Simulation summary

crystal  symmetry  case  method  remark  result
HfN  Fm$\bar{3}$m  Zn$_{\mathrm{Hf}}$, rich limits from the elemental reference phases or the onset of spontaneous vacancy formation, neglecting secondary compound phases  PBEsol on r2SCAN geometries  not checked against measurements  heat of solution of bulk zinc at the Hf-rich limit 3.24 eV; heat of solution of bulk zinc at the N-rich limit 1.35 eV
Al$_{3}$Sc  Pm$\bar{3}$m  one O atom captured by the Al monovacancy, O coordinated by 3 Al and 2 Sc, vacancy formation energy included, O from H$_{2}$O releasing H$_{2}$, removed Al referenced to elemental Al  r2SCAN+rVV10 on rescaled r2SCAN geometries  not checked against measurements  heat of solution without zero-point correction 0.55 eV; solution energy including r2SCAN zero-point energy 0.32 eV
Sn-atom interstitial in amorphous SiCN:H film material with hydrogen concentration of 39 at.%  -  charge state +1, E$_{F}$ at midgap, averaged over the lowest-energy site of each cell  DD-PBE0 on r2SCAN geometries  not checked against measurements; the glass is a bond-switching model  solution energy referenced to the isolated Sn atom -0.53 eV
WSi$_{2}$  I4/mmm  Mo$_{\mathrm{Si}}$, rich limits from the elemental reference phases or the onset of spontaneous vacancy formation, neglecting secondary compound phases  optB86b-vdW on r2SCAN geometries  not checked against measurements; may not be converged with the cell's size  heat of solution of bulk molybdenum at the W-rich limit 3.03 eV; heat of solution of bulk molybdenum at the Si-rich limit 3.49 eV
CuAl$_{2}$  I4/mcm  P$_{\mathrm{i}}$, minimum-energy position, for PH$_{3}$ decomposing to dissolved P and free H$_{2}$  PBEsol on rescaled r2SCAN geometries  not checked against measurements  heat of solution without zero-point correction 1.00 eV; solution energy including r2SCAN zero-point energy 0.83 eV
extra cobalt atom in amorphous hydrogenated silicon carbide (a-SiC:H) with H content of 42%  -  charge state +2, E$_{F}$ at midgap, averaged over the lowest-energy site of each cell  HSE06 on r2SCAN geometries  not checked against measurements; the glass is a bond-switching model; charge or spin leaves the guest in some cells  solution energy referenced to the isolated Co atom 0.50 eV
TaN  P-6m2  C trapped at a vacancy of N, C next to 6 Ta, including the vacancy's formation, C taken from CH4 with release of H2, removed N referred to the pure element  RPBE on rescaled r2SCAN geometries  not checked against measurements  heat of solution without zero-point correction 2.31 eV; solution energy including r2SCAN zero-point energy 1.78 eV
Al atom dissolved interstitially in amorphous Ta$_{50}$C$_{25}$N$_{25}$  -  geometry-optimized from the largest cavities, site average  r²SCAN  not checked against measurements; a learned potential made the glass; the glass settled further at some sites  formation energy with μ_Al = E(bulk Al) 0.20 eV
Si$_{32}$P$_{4}$O$_{74}$ model of phosphosilicate glass with one phosphorus atom per eight silicon atoms  -  one CH4 molecule, most favorable site in one cell, center to nearest glass atom 2.99 Å before insertion, shortest contact after insertion 2.53 Å for H–O  r2SCAN on r2SCAN+rVV10 geometries  not checked against measurements; the glass is a bond-switching model  incorporation energy relative to the isolated gas species (negative if bound) -0.03 eV
F-doped silicon oxide (SiOF) with 7 at.% F (amorphous Si$_{36}$F$_{8}$O$_{68}$ model)  -  one NO molecule, most favorable site in one cell, center to nearest glass atom 2.82 Å before insertion, shortest contact after insertion 2.89 Å for O–F  rev-vdW-DF2 on r2SCAN+rVV10 geometries  not checked against measurements; the glass is a bond-switching model; the search can miss sites where the gas takes an electron or reacts  incorporation energy relative to the isolated gas species (negative if bound) -0.28 eV
an extra Ru atom in amorphous Ta3N5  -  charge +2, Fermi level at mid-gap, mean over cells' lowest sites  PBEsol on r2SCAN geometries  not checked against measurements; a learned potential made the glass; the glass settled further in some cells  formation energy with μ_Ru = E(bulk Ru) -0.59 eV; solution energy referenced to the isolated Ru atom -8.36 eV
RuO$_{2}$  P4$_{2}$/mnm  one H atom captured by the Ru monovacancy, H neighboring 1 O, incl. Ru vacancy formation, μ_H from H$_{2}$(g), μ_Ru from pure Ru  r²SCAN  not checked against measurements; run without spin, though r2SCAN would give the crystal moments; it has a very soft mode at the vacancy, so its vibrations are rough  solution energy E$_{sol}$ including zero-point energy 2.37 eV
Rh  Fm$\bar{3}$m  Al$_{\mathrm{Rh}}$  RPBE on r2SCAN geometries  not checked against measurements  heat of solution of Al from bulk aluminum -1.85 eV
Ti$_{2}$AlC  P6$_{3}$/mmc  one H atom captured by the Ti monovacancy, H coordinated by 3 Ti, one Al displaced from its lattice site onto the Ti sublattice, vacancy formation energy included, referenced to H$_{2}$ gas and elemental Ti  r2SCAN+rVV10 on rescaled r2SCAN geometries  not checked against measurements  heat of solution without zero-point correction 3.49 eV; solution energy including r2SCAN zero-point energy 3.55 eV
extra Sr atom in fluorosilicate glass (SiOF) with 7% F  -  charge state +1, E$_{F}$ at midgap, averaged over the lowest-energy site of each cell  r²SCAN  not checked against measurements; the glass is a bond-switching model  formation energy with μ_Sr = E(bulk Sr) -1.04 eV; solution energy referenced to the isolated Sr atom -2.87 eV
Ir  Fm$\bar{3}$m  vacancy-trapped carbon, relative to the vacancy-free host, C adjacent to 5 Ir, CH$_{4}$ as C source and H$_{2}$ as by-product  RPBE on rescaled r2SCAN geometries  not checked against measurements  heat of solution without zero-point correction 4.37 eV; solution energy including r2SCAN zero-point energy 3.84 eV